Computed values

- Ta$_3$SbO$_8$F$_4$ (Fmmm, #69): SevenNet-0 (machine-learned potential) enthalpy of formation -2.55 eV/atom